First-principles data

| Crystal | Case | Functional | Remark | log10 θeq of the intact molecule at 250 °C, neglecting reactions |
|---|---|---|---|---|
| bare tungsten(110) | bis(tert-butylimido)bis(dimethylamido)molybdenum adsorbed on a full inhibitor layer of acetic acid (bound by AcOH → C2H3O2* + ½ H2; 7.4 per nm²), 1.48 nm² cell, gas at 10 Pa | transition-state theory on optB88-vdW//r²SCAN+rVV10 | not checked against measurements; with estimated vibrations | -8.1 |
| a-SiO2 (4.1 OH/nm²) | tricarbonyl(trimethylenemethane)ruthenium adsorbed on a full inhibitor layer of butyltrihydroxysilane (bound by Si(nBu)(OH)3 + H* → SiC4H11O2* + H2O; 2.8 per nm²), 1.45 nm² cell, gas at 10 Pa | transition-state theory on r²SCAN+rVV10 | not checked against measurements; one patch of a glass that a learned potential made; the slab has a lower form; with estimated vibrations | -7.9 |
| amorphous Si3N4 with 4.3 NH2 and 4.3 NH per nm² | (1-ethyl-1,4-cyclohexadiene)(ethylbenzene)ruthenium adsorbed on a full inhibitor layer of acetic acid (bound by AcOH + NH2* → C2H3O2* + NH3; 4.3 per nm²), 1.16 nm² cell, gas at 10 Pa | transition-state theory on HSE06-D3(BJ)//r²SCAN+rVV10 | not checked against measurements; crowded by its periodic images; one patch of a glass that a learned potential made; the slab has a lower form; with estimated vibrations | -6.8 |
| amorphous Al2O3 with 7.2 OH per nm² | GaCl3 adsorbed on a full inhibitor layer of (dimethylamino)trimethylsilane (bound by SiMe3(NMe2) + H* → SiC3H9* + C2H7N; 2.7 per nm²), 1.11 nm² cell, gas at 10 Pa | transition-state theory on ωB97M-V//r²SCAN+rVV10 | not checked against measurements; one patch of a glass that a learned potential made; the slab has a lower form; with estimated vibrations | -0.2 |
| bare Ru(0001) | tetrakis(tert-butoxo)hafnium adsorbed on a full inhibitor layer of pyridine (bound by pyridine → pyridine*; 2.5 per nm²), less one molecule per cell,, 1.57 nm² cell, gas at 10 Pa | transition-state theory on optB88-vdW//r²SCAN+rVV10 | not checked against measurements; with estimated vibrations | -5.4 |
| amorphous HfO2 with 6.7 OH per nm² | tetrakis(dimethylamido)hafnium adsorbed on a full inhibitor layer of methanesulfonic acid (bound by MeSO3H + OH* → CH3SO3* + H2O; 4.2 per nm²), less one molecule per cell,, 1.19 nm² cell, gas at 10 Pa | transition-state theory on rev-vdW-DF2//r²SCAN+rVV10 | not checked against measurements; one patch of a glass that a learned potential made; the reference layer relaxed to a lower form; with estimated vibrations | -9.0 |